DFT results

r2SCAN run on BaIn2Ga [Amm2] finished: wavelength (dip in reflectance) = 720 nm, reflectance (dip in reflectance) = 59 %
r2SCAN run on ordered Mg0.2Zn0.8Pd [P4/mmm] finished: mean Bader charge (Mg) = 1.57 e, mean Bader charge (Pd) = -0.69 e, mean Bader charge (Zn) = 0.47 e
r2SCAN run on ZrNbFe4 [F-43m] finished: unscreened plasma energy of free electrons = 3.59 eV, lowest plasmon = 9.64 eV, plasmonic quality −ε1/ε2 at 633 nm = 0.03, sunlight absorbed by an opaque piece = 40 %, daylight through a 10 nm film = 16 %, mean interband ε2 from 800 to 2500 nm = 37
r2SCAN+rVV10 run on C12H10Cl2HgN4 [P-1] finished: elastic constant (C11) = 18.6 GPa, elastic constant (C12) = 11.4 GPa, elastic constant (C13) = 11.1 GPa, elastic constant (C22) = 33.4 GPa, elastic constant (C23) = 8.8 GPa, elastic constant (C33) = 20.5 GPa
r2SCAN+U run on MgV2O5 [Cmcm] finished: quadrupole coupling size (V) = 9.90 MHz, highest NQR line (V) = 2.12 MHz
r2SCAN with spin–orbit coupling run on Ba11W4O23 [P1] finished: valence spin splitting = 3 meV, conduction spin splitting = 10 meV, conduction spin splitting coefficient α = 0.11 eV Å
r2SCAN run on Cr2SiB2 [Cmmm] finished: elastic constant (C44) = 127 GPa, elastic constant (C55) = 207 GPa, elastic constant (C66) = 137 GPa
HSE06 run on AgBSe2 [P-1] finished: computed least direct gap = 2.28 eV, computed band gap with spin-orbit coupling = 2.00 eV
r2SCAN+rVV10 shifted to the HSE06 gap run on K3Dy2YTe6 [C2/m] finished: refractive index at long wavelengths = 2.48, electronic permittivity = 6.17, refractive index at 589 nm = 2.77, birefringence at long wavelengths = 0.167, birefringence at 589 nm = 0.295, onset of direct absorption at 1 per μm = 2.93 eV
r2SCAN+rVV10 run on Rb2Te3 [Immm] finished: electron density of states mass = 0.75 m_e, effective density of conduction states at 300 K = 1.6e+19 per cm³, distance to the next conduction band = 0.78 eV, hole mass = 1.3 m_e, hole density of states mass = 3.2 m_e, effective density of valence states at 300 K = 1.4e+20 per cm³
r2SCAN run on Y7NiS5 [Cmcm] finished: mean Bader charge (Y) = 1.58 e, mean Bader charge (Ni) = -2.57 e, mean Bader charge (S) = -1.70 e
r2SCAN+rVV10 run on Sr2YAlTe5 [Cmc2_1] finished: elastic constant (C44) = 14.7 GPa, elastic constant (C55) = 31.0 GPa, elastic constant (C66) = 20.7 GPa
r2SCAN+rVV10 run on C13H18N8 [P-1] finished: electron density of states mass = 3.5 m_e, effective density of conduction states at 300 K = 1.7e+20 per cm³, distance to the next conduction band = 0.21 eV, hole mass = 8.3 m_e, hole density of states mass = 7.1 m_e, effective density of valence states at 300 K = 4.7e+20 per cm³
r2SCAN+rVV10 run on Tl2UTe2Br2 [P-1] finished: formation energy = -0.88 eV/atom
HSE06 run on CsTmCoS3 [Cmcm] (remark: 4f levels left out) finished: computed band gap = 2.49 eV
r2SCAN+rVV10 run on Ca2LaInN [P4/mmm] finished: mean interband ε2 from 800 to 2500 nm = 7.8